First-principles data

formula; case; method; remark; result
low quartz (silica); B-Mg pair (B_Si–Mg_Si), charge -1, C1 symmetry, local vibrational mode: the 3rd highest of 4, in a phonon gap; r2SCAN meta-GGA; its lab check passed, but had no case like this; "vibrational frequency in the harmonic approximation 927 cm^-1; mode wavenumber in the harmonic approximation (defect B as B-10 rather than B-11) 935 cm^-1"
clean (2 × 1) Si(001) surface; "band of the Ge-Si stretch of SiH bonded to two Cl and Ge (mixed with the skeletal bend at SiH bonded to two Cl and Ge; one mode per cell) at the reacting site after the step SiH2Cl2(g) → SiHCl2* + H* (at neighbouring atoms of two dimers in one row (bare Ge and bare Ge)), simulation cell of 2.4 nm²"; r²SCAN+rVV10; the product may have lower forms; "vibrational frequency in the harmonic approximation 354 cm^-1; harmonic frequency with H replaced by D 342 cm^-1"